{"formula": "Ta4Nb4CoRu", "sg": "Cmmm", "xc": "PBEsol", "remark": "doubtful: it relaxed to a cell whose proportions differ from the given one's by over 8%", "energy of mixing from Ta2Nb2Ru and Ta2Nb2Co in the I4/mmm structure [meV/atom]": 14.38, "Poisson's ratio (Hill average)": 0.364, "longitudinal speed of sound in a polycrystal [km/s]": 4.869, "transverse speed of sound in a polycrystal [km/s]": 2.251, "elastic Debye temperature [K]": 297.4}